DFT results

orthorhombic nickel germanide, +1% biaxial strain in the (001) plane by DFT-PBE -> longest Ni bond length in the first coordination shell 2.815 Å, out-of-plane strain normal to (001) -0.992 %
Ni3Ag3Al2 (space group Pmm2) by DFT-PBE -> longest Ni bond length in the first coordination shell 2.952 Å
orthorhombic RuIrNiCu (space group Pmm2) by DFT-PBE -> longest Ni bond length in the first coordination shell 2.686 Å
orthorhombic VPtNi (space group Pmmm), +1.5% biaxial strain in the (001) plane by DFT-PBEsol -> longest Ni bond length in the first coordination shell 2.725 Å, out-of-plane strain normal to (001) -1.037 %
rammelsbergite (nickel diarsenide), +3.6% uniaxial strain along [010] by DFT-PBEsol -> longest Ni bond length in the first coordination shell 2.376 Å, ⟨ε⊥⟩ -0.839 %
orthorhombic Co2NiSi6 (space group Immm), at 5 GPa by DFT-PBE -> longest Ni bond length in the first coordination shell 2.328 Å, (V − V0)/V0 -2.687 %
CoNiF4 (space group P21/c), -1.5% uniaxial strain along [010] by DFT-PBEsol -> longest Ni bond length in the first coordination shell 1.999 Å, ⟨ε⊥⟩ 0.619 %
monoclinic Ni3Sn2Sb2 (space group Cm), -1.5% biaxial strain in the (001) plane by DFT-PBEsol -> longest Ni bond length in the first coordination shell 2.819 Å, out-of-plane strain normal to (001) 1.526 %
orthorhombic TiNiSi (space group Pnma), +1% biaxial strain in the (001) plane by DFT-PBE -> longest Ni bond length in the first coordination shell 2.931 Å, out-of-plane strain normal to (001) -0.678 %
FeB-type YNi (space group Pnma), +2.25% biaxial strain in the (100) plane by DFT-PBEsol -> longest Ni bond length in the first coordination shell 2.537 Å, out-of-plane strain normal to (100) -2.809 %
orthorhombic Fe2Co3PtNi2 (space group Pmmm), -2% biaxial strain in the (001) plane by DFT-PBEsol -> longest Ni bond length in the first coordination shell 2.555 Å, out-of-plane strain normal to (001) 2.462 %
monoclinic Pt2Ni3Cu5 (space group C2/m), +3% uniaxial strain along [100] by DFT-PBE -> longest Ni bond length in the first coordination shell 2.667 Å, ⟨ε⊥⟩ -0.893 %
monoclinic FeCo2Ni3 (space group C2/m), at 20 GPa by DFT-PBEsol -> longest Ni bond length in the first coordination shell 2.426 Å, (V − V0)/V0 -7.088 %
monoclinic Fe3CoNi8 (space group P2/m), +1.5% biaxial strain in the (010) plane by DFT (LDA) -> longest Ni bond length in the first coordination shell 2.491 Å, out-of-plane strain normal to (010) -1.751 %
orthorhombic MnFePtNi5 (space group Immm), +1% uniaxial strain along [001] by DFT-PBEsol -> longest Ni bond length in the first coordination shell 2.536 Å, ⟨ε⊥⟩ -0.348 %
monoclinic ordered NiSi0.25Ge0.75 (space group P21/m), -0.8% biaxial strain in the (010) plane by DFT (LDA) -> longest Ni bond length in the first coordination shell 2.755 Å, out-of-plane strain normal to (010) 1.036 %
monoclinic PdNi3Si4 (space group Pm), +1.2% uniaxial strain along [001] by DFT-r2SCAN -> longest Ni bond length in the first coordination shell 2.792 Å, ⟨ε⊥⟩ -0.402 %
orthorhombic Co3Ni2Cu3Al8 (space group Pmm2), at 10 GPa by DFT-PBEsol -> longest Ni bond length in the first coordination shell 2.893 Å, (V − V0)/V0 -5.366 %
orthorhombic LaNiGa2 (space group Cmmm) by DFT (LDA) -> longest Ni bond length in the first coordination shell 2.474 Å
orthorhombic NiPt3Pd2Au2 (space group Fmm2), +1.5% biaxial strain in the (010) plane by DFT-PBE -> longest Ni bond length in the first coordination shell 2.920 Å, out-of-plane strain normal to (010) -1.395 %
orthorhombic Ni5AuSn2 (space group Amm2), -1.5% uniaxial strain along [010] by DFT-PBEsol (remark: doubtful) -> longest Ni bond length in the first coordination shell 2.759 Å
orthorhombic FeCo2Ni4Au (space group Pmm2) by DFT-PBEsol -> longest Ni bond length in the first coordination shell 2.623 Å
monoclinic CoNiCuSn (space group P21/m), +1.5% uniaxial strain along [001] by DFT-PBE -> longest Ni bond length in the first coordination shell 2.923 Å, ⟨ε⊥⟩ -0.514 %
orthorhombic Co7Ni (space group Pmm2) by DFT-r2SCAN -> longest Ni bond length in the first coordination shell 2.474 Å